DFT results

1. CsTiCl₃ (space group P6₃/mmc, hexagonal), -0.5% biaxial strain in the (0001) plane: PET-OMat-S (machine-learned potential) mean atomic volume 29 Å³/atom
2. GaAlTe₂, 2D form, -0.8% biaxial strain in its plane: PBE0@PBE calculated Eg (direct) 3.767 eV
3. SnHgZnTe3 (space group Cm): r2SCAN CBM effective mass 0.38 m0
4. Al7PAs6 (space group R3m): GFN1-xTB (tight binding) mean atomic volume 22 Å³/atom